Computed values

At the PBEsol level, anatase TiO<sub>2</sub>:Sc,F (1 Sc replacing Ti, 1 F replacing O, 16-formula-unit cell) (lowest-energy configuration found, zero stress) (remark: the same calculation in r2SCAN+rVV10 missed its lab check; these methods wrongly put other TiO2 phases below rutile) shows an energy difference ΔE relative to the rutile structure of -49.1 meV per formula unit.

At the LDA level, anatase TiO2 with 1 In for Ti and 1 interstitial Li in 8 formula units (lowest arrangement found, stress-free) (remark: the same calculation in r2SCAN+rVV10 missed its lab check; these methods wrongly put other TiO2 phases below rutile) shows an energy difference ΔE relative to the rutile structure of -15.7 meV per formula unit.

At the r2SCAN+rVV10 level, α-PbO2-type TiO2 with 2 Ga for Ti and 2 Ta for Ti in 8 formula units (lowest arrangement found, stress-free) (remark: this method missed its lab check; these methods wrongly put other TiO2 phases below rutile; the α-PbO2-type cell's phonons weren't tested) shows an energy difference ΔE relative to the rutile structure of -53.5 meV per formula unit.

According to LDA, the 16-formula-unit anatase TiO<sub>2</sub> cell containing 1 Be_Ti and 1 oxygen vacancy (V_O) (lowest-energy configuration found, zero stress) (remark: the same calculation in r2SCAN+rVV10 missed its lab check; the rutile cell is partly reconstructed; the rutile cell can't hold a distortion that may lower it; these methods wrongly put other TiO2 phases below rutile) has an energy difference ΔE relative to the rutile structure of 4.0 meV per formula unit.

At the HSE06 on r2SCAN+rVV10 geometries level, anatase TiO<sub>2</sub>:Nd,F (1 Nd replacing Ti, 1 F replacing O, 8-formula-unit cell) (lowest-energy configuration found, zero stress) (remark: the same calculation in r2SCAN+rVV10 missed its lab check; the rutile cell is partly reconstructed; these methods wrongly put other TiO2 phases below rutile) shows an energy difference ΔE relative to the rutile structure of -89.5 meV per formula unit.

At the HSE06 on r2SCAN+rVV10 geometries level, α-PbO<sub>2</sub>-type TiO<sub>2</sub> with 4 Sn substituted for Ti per 8 formula units (1 SQS cell, stress = 0) (remark: the same calculation in r2SCAN+rVV10 missed its lab check; these methods wrongly put other TiO2 phases below rutile; the α-PbO2-type cell's phonons weren't tested) shows an energy difference ΔE relative to the rutile structure of 2.6 meV per formula unit.

At the PBEsol level, the α-PbO<sub>2</sub> form of TiO<sub>2</sub> co-doped on the Ti sublattice with 1 Ca and 2 Ta per 16 formula units (lowest-energy configuration found, zero stress) (remark: the same calculation in r2SCAN+rVV10 missed its lab check; the rutile cell can't hold a distortion that may lower it; these methods wrongly put other TiO2 phases below rutile; the α-PbO2-type cell's phonons weren't tested) shows an energy difference ΔE relative to the rutile structure of -35.3 meV per formula unit.

At the LDA level, Be/F co-substituted TiO<sub>2</sub> (α-PbO<sub>2</sub> type, 8 f.u., 1 Be replacing Ti and 2 F replacing O) (lowest-energy configuration found, zero stress) (remark: the same calculation in r2SCAN+rVV10 missed its lab check; the α-PbO2-type cell is partly reconstructed; these methods wrongly put other TiO2 phases below rutile; the α-PbO2-type cell's phonons weren't tested) shows an energy difference ΔE relative to the rutile structure of -24.6 meV per formula unit.

According to PBEsol, GeO<sub>2</sub> (anatase) (at zero stress) (remark: the same calculation in r2SCAN+rVV10 missed its lab check) has an energy difference ΔE relative to the rutile structure of 216.1 meV per formula unit.

At the HSE06 on r2SCAN+rVV10 geometries level, α-PbO<sub>2</sub>-type TiO<sub>2</sub> with 1 Sn substituted for Ti per 16 formula units (at zero stress) (remark: the same calculation in r2SCAN+rVV10 missed its lab check; these methods wrongly put other TiO2 phases below rutile; the α-PbO2-type cell's phonons weren't tested) shows an energy difference ΔE relative to the rutile structure of -11.3 meV per formula unit.

According to LDA, anatase TiO2 with 2 Si for Ti in 8 formula units (one quasi-random cell, stress-free) (remark: the same calculation in r2SCAN+rVV10 missed its lab check; these methods wrongly put other TiO2 phases below rutile) has an energy difference ΔE relative to the rutile structure of -14.1 meV per formula unit.

According to LDA, a brookite TiO<sub>2</sub> supercell of 8 formula units with 2 Ti replaced by La and 1 O removed (lowest-energy configuration found, zero stress) (remark: the same calculation in r2SCAN+rVV10 missed its lab check; the rutile cell is probably only metastable; the rutile cell is partly reconstructed; the brookite cell is probably only metastable; the brookite cell is partly reconstructed; these methods wrongly put other TiO2 phases below rutile; the brookite cell's phonons weren't tested) has an energy difference ΔE relative to the rutile structure of -160.3 meV per formula unit.

At the r2SCAN+rVV10 level, a brookite TiO<sub>2</sub> supercell of 16 formula units with 2 Ti replaced by Gd and 1 O removed (lowest-energy configuration found, zero stress) (remark: this method missed its lab check; the rutile cell is partly reconstructed; the rutile cell can't hold a distortion that may lower it; the brookite cell is partly reconstructed; these methods wrongly put other TiO2 phases below rutile; the brookite cell's phonons weren't tested) shows an energy difference ΔE relative to the rutile structure of -29.6 meV per formula unit.

At the LDA level, an anatase cell of 8 TiO<sub>2</sub> units with 1 Al and 1 Sb occupying Ti positions (lowest-energy configuration found, zero stress) (remark: the same calculation in r2SCAN+rVV10 missed its lab check; these methods wrongly put other TiO2 phases below rutile) shows an energy difference ΔE relative to the rutile structure of 22.5 meV per formula unit.

At the PBEsol level, the α-PbO<sub>2</sub> form of TiO<sub>2</sub> co-doped on the O sublattice with 1 N and 1 F per 8 formula units (lowest-energy configuration found, zero stress) (remark: the same calculation in r2SCAN+rVV10 missed its lab check; these methods wrongly put other TiO2 phases below rutile; the α-PbO2-type cell's phonons weren't tested) shows an energy difference ΔE relative to the rutile structure of -9.6 meV per formula unit.

According to HSE06 on r2SCAN+rVV10 geometries, the α-PbO<sub>2</sub> form of TiO<sub>2</sub> co-doped on the Ti sublattice with 1 Be and 1 W per 8 formula units (lowest-energy configuration found, zero stress) (remark: the same calculation in r2SCAN+rVV10 missed its lab check; the rutile cell is partly reconstructed; the α-PbO2-type cell is partly reconstructed; these methods wrongly put other TiO2 phases below rutile; the α-PbO2-type cell's phonons weren't tested) has an energy difference ΔE relative to the rutile structure of 2.7 meV per formula unit.